Simulation summary

| Formula | Space group | Method | Result |
|---|---|---|---|
| Ga₆P₄AsSb | P3m1 | DFT (PBEsol) | E_form -0.3 eV per atom |
| NiRh₃Mg₄ | R3̄m | HSE06 hybrid DFT | calculated band gap 0.0 eV |
| Ag4Ti2S2Te3Se | P1 | HSE06 hybrid DFT | volume 27 Å³ per atom |
| VWGeSi₃ | Cm | r2SCAN meta-GGA | E_form -0.3 eV per atom |